Calculated properties

* GeC, ultrathin sheet, +0.8% uniaxial strain along the shortest lattice vector: PBE+D3 electron affinity 2.46 eV